We ran HSE06-D3(BJ)//r2SCAN+rVV10 on the reaction SiHCl3(g) → SiHCl2* + Cl* (dissociative adsorption; the two halves go to the two atoms of one dimer) at whichever two nearby dimer atoms give the lowest path (bare Ge and bare Ge) on clean Ge(001)-2×1, strained by −3.0% in its plane (2.41 nm² cell) (remark: not checked against measurements) and found that its E_ads of the unreacted molecule (negative = bound) is -0.55 eV and its reaction energy from separated reactants to product is -1.84 eV.